DFT results

Calculations on the reaction PH3(g) → PH2* + H* (dissociative adsorption) at two bonded surface atoms (bare C and bare C) on (110) surface of diamond covered with hydrogen except at the reaction site (1.07 nm² supercell) with r²SCAN+rVV10 yield a Bader partial charge of the reacting phosphorus atom at the transition state of 0.99 e and a Bader partial charge of the reacting hydrogen atom at the transition state of -0.04 e.

Calculations on the reaction As(CH3)3(g) → As(CH3)2* + CH3* (dissociative adsorption; As(CH3)2 goes to the P atom and CH3 to the Ga atom) at two bonded surface atoms (bare Ga and bare P) on clean GaP(110) (1.25 nm² cell) with r²SCAN+rVV10 (remark: charges from the smooth valence density) yield an AIM charge of the reacting P atom in the transition structure of -0.82 e, an AIM charge of the reacting Ga atom in the transition structure of 0.96 e, an AIM charge of the reacting As atom in the transition structure of 0.90 e and an AIM charge of the reacting C atom in the transition structure of -0.41 e.